{"formula": "N dangling bond backed by three Ga, with the N replaced by S, near the SiO2/polar Al0.25Ga0.75N interfaces", "case": "1.1 Å inside Al0.25Ga0.75N from interface 2, SiO2/Al0.25Ga0.75N on the (000-1) N face", "xc": "DFT-HSE06", "remark": "one site in one model; a metastable level; the carrier is trapped on other atoms nearby; this method missed its lab check", "transition level above valence band of Al0.25Ga0.75N (+1/0) [eV]": 0.64}